C5FeO5 [#15], P = 0.5 GPa
functional: LDA+U
calculated band gap: 3.6 eV

Ti-Cu compound TiCu2 [#63], under uniaxial strain of +0.75% in the [001] direction
functional: HSE
volume: 13 Å³ per atom

K5H4Br [#166]
functional: HSE
onset of strong absorption (10 per μm): 4.678 eV
reflectance at 589 nm: 5.721 %
refractive index at 589 nm: 1.629
extinction coefficient at 589 nm: 0.000
refractive index at 193 nm: 1.643
extinction coefficient at 193 nm: 1.056

VSi3C4 [#160]
functional: GGA-PBEsol
density of states within about 0.2 eV of the Fermi level: 0.329 states/eV per atom
spin polarisation near the Fermi level: -8.95 %
largest spin moment on one atom: 0.378 μB

GaBP2 [P-4m2], on the lattice of GaBAs2
functional: r²SCAN
calculated smallest direct gap: 1.291 eV

ordered In0.25Al0.75Sb0.25As0.75 [#1]
functional: PET-OMat-S (machine-learned potential)
volume: 27 Å³ per atom

ordered Ta0.25Nb0.75Fe2 [#160], in the ferromagnetic phase
functional: HSE
energy of formation: 0.0 eV per atom

Mn-Pd compound MnPd2 [#63]
functional: r²SCAN
remark: not the ground state
longitudinal speed of sound in a polycrystal: 4.378 km/s
transverse speed of sound in a polycrystal: 1.737 km/s
elastic Debye temperature: 237.3 K

barium platinum oxide BaPtO3 [#63]
functional: GGA-PBEsol
remark: doubtful
mean electron mass: 2.18 electron masses

Y-Ga compound YGa3 [#221]
functional: GGA-PBEsol
volume: 19 Å³ per atom

Nb-W compound Nb5W4 [#139]
functional: GGA-PBEsol
density of states within about 0.2 eV of the Fermi level: 0.748 states/eV per atom

V-Ru compound V2Ru [#139]
functional: PET-OMat-S (machine-learned potential)
shear modulus (Hill average): 104.7 GPa
Young's modulus (Hill average): 271.3 GPa
elastic constant C11: 378.0 GPa
elastic constant C12: 154.7 GPa
elastic constant C13: 138.8 GPa
elastic constant C33: 376.0 GPa

Zn5CrNi2O8 [P4/mmm]
functional: GGA-PBEsol
energy of formation: -1.1 eV per atom

CuAl2-type AgIn2, under uniaxial strain of -0.75% in the [001] direction
functional: LDA
remark: doubtful: the k-mesh, or the interpolation on it, may be too coarse
energy relative to the unstrained cell: 0.301 meV/atom
uniaxial stress, positive in tension: -0.349 GPa

CaHfSiO5 [C2/c]
functional: MACE-MPA-0 (machine-learned potential)
energy of formation: -3.4 eV per atom

Sc-Ir-Mg compound Sc3Ir2Mg3 [#189]
functional: r²SCAN+SOC
calculated band gap: 0.0 eV